DFT results

With MN15, we obtain for Al2GaInN4 (P-42m) (+2.4% equibiaxial strain in (110), other strain components zero) a theoretical smallest direct gap of 4.387 eV.